{"formula": "WTi5C4Si2", "sg": "P3m1", "case": "neutral V(Ti) center (site 3 of 5), supercell size: 48 atoms, reference: pure elements", "xc": "GAM", "remark": "doubtful: it includes the strain energy of another functional's geometry", "defect formation energy [eV]": 6.02}
{"formula": "In5Ga3Te8", "sg": "I4/mmm", "case": "neutral H interstitial, 32-atom cell, from the pure elements", "xc": "LDA", "remark": "doubtful: it includes the strain energy of another functional's geometry", "defect formation energy [eV]": 0.15}
{"formula": "InGaPSb", "sg": "I2_12_12_1", "case": "neutral Sb(P) center, supercell size: 32 atoms, reference: pure elements", "xc": "HSE06", "remark": "doubtful: it includes the strain energy of another functional's geometry", "defect formation energy [eV]": 0.54}
{"formula": "YFeGe2", "sg": "R-3m", "case": "neutral V(Y) center, supercell size: 32 atoms, reference: pure elements", "xc": "N12", "remark": "not the ground state; doubtful: it includes the strain energy of another functional's geometry", "defect formation energy [eV]": 4.25}
{"formula": "CaCu12", "sg": "C2/m", "case": "neutral Cu vacancy (site 1 of 3), 26-atom cell, Ca-rich", "xc": "BEEF-vdW", "remark": "doubtful: it includes the strain energy of another functional's geometry", "defect formation energy [eV]": 0.58}
{"formula": "Cd8S6SeTe", "sg": "R3m", "case": "neutral V(Cd) center (site 5 of 8), supercell size: 48 atoms, reference: pure elements", "xc": "SG4", "remark": "doubtful: it includes the strain energy of another functional's geometry", "defect formation energy [eV]": 3.89}
{"formula": "Ca2HfPt7P3", "sg": "I-4m2", "case": "neutral Ca-on-Pt antisite (site 3 of 4), 26-atom cell, from the pure elements", "xc": "HSE06", "remark": "doubtful: it includes the strain energy of another functional's geometry", "defect formation energy [eV]": 2.14}
{"formula": "TiAl7", "sg": "C2/m", "case": "neutral Ti(i) center, 32-atom supercell, Al-rich conditions", "xc": "HSE06", "remark": "doubtful: it includes the strain energy of another functional's geometry", "defect formation energy [eV]": 2.61}